Computed values

Formula & Space group & Method & Result \\
\hline
SnAuMgLi & F-43m & DFT-r2SCAN & Drude plasma energy ħΩ_p 3.93 eV; v$_{F}$,rms 9.02 ×10⁵ m/s; figure of merit ρ$_{0λ}$ 31.3 ×10⁻¹⁶ Ω m² \\
Pt$_{4}$Mg$_{7}$Ca$_{3}$ & C2/m & DFT-r2SCAN & L* value 86; CIE a* -2; b* value 7; C*$_{ab}$ 8 \\
FeNi$_{2}$BiO$_{6}$ & R3 & r2SCAN+U & Bi 6s PDOS per atom integrated over occupied states 1.1; centre of gravity of the occupied Bi 6s states with respect to the top of the valence band -9.43 eV; Bi 6p PDOS per atom integrated over occupied states 1.1; centre of gravity of the occupied Bi 6p states with respect to the top of the valence band -4.79 eV; Ni 3d PDOS per atom integrated over occupied states 8.2; centre of gravity of the occupied Ni 3d states with respect to the top of the valence band -2.58 eV \\
Au$_{2}$Cs$_{6}$ICl$_{3}$ & C2/m & r2SCAN+rVV10 & mean atomic volume 45.2 Å^3/atom \\
PdRh$_{6}$Mo & P4/mmm & DFT-r2SCAN & Mo 4d projected DOS at the Fermi level (states/eV per Mo atom) 0.66; Rh 4d projected DOS at the Fermi level (states/eV per Rh atom) 0.90; Pd 4d projected DOS at the Fermi level (states/eV per Pd atom) 0.78 \\
In6GaSn & P-1 & DFT-r2SCAN & ρ × λ (worst axis) 10.4 ×10⁻¹⁶ Ω m² \\
SbNS & P21/c & r2SCAN+rVV10 shifted to the HSE06 gap & refractive index in the long-wavelength limit 2.33; electronic contribution to the dielectric constant 5.42; refractive index at 589 nm 2.60; birefringence Δn at long wavelengths 0.361; birefringence Δn at 589 nm 0.597; direct absorption onset at α = 1 μm⁻¹ 2.35 eV \\
Zn$_{2}$AgCa$_{5}$ & I4/mcm & DFT-r2SCAN & Ca 3d projected DOS at the Fermi level (states/eV per Ca atom) 0.70; Ag 4d projected DOS at the Fermi level (states/eV per Ag atom) 0.027; Zn 3d projected DOS at the Fermi level (states/eV per Zn atom) 0.007 \\
AcYTl$_{2}$Se$_{4}$ & P2/m & r2SCAN+rVV10 & energy spacing of the two uppermost valence bands 0.70 eV \\
Ta$_{4}$BP & P4/mcc & DFT-r2SCAN & C$_{11}$ 462 GPa; C$_{12}$ 137 GPa; C$_{13}$ 169 GPa; C$_{33}$ 366 GPa; C$_{44}$ 139 GPa; C$_{66}$ 166 GPa \\
C$_{5}$H$_{12}$F$_{5}$N$_{2}$P & Cc & r2SCAN+rVV10 & shortest C–H bond length 1.08 angstrom; shortest C–N bond length 1.33 angstrom; shortest P–F bond length 1.62 angstrom \\
Sn$_{2}$Mg$_{5}$Ge$_{2}$ & Cmce & DFT-r2SCAN & main component V$_{zz}$ of the EFG tensor at Sn -19.6 ×10²¹ V/m²; (V$_{xx}$ − V$_{yy}$)/V$_{zz}$ at the Sn site 0.26; main component V$_{zz}$ of the EFG tensor at Ge 7.30 ×10²¹ V/m²; (V$_{xx}$ − V$_{yy}$)/V$_{zz}$ at the Ge site 0.09; magnitude of the Ge quadrupole coupling constant 34.6 MHz; maximum germanium nuclear quadrupole resonance (NQR) frequency 5.76 MHz \\